Computed values

Within r2SCAN, Mn2OSe (I-42d) (in the Cd2OSe lattice) is found to have a maximum local spin moment of 4.372 μB.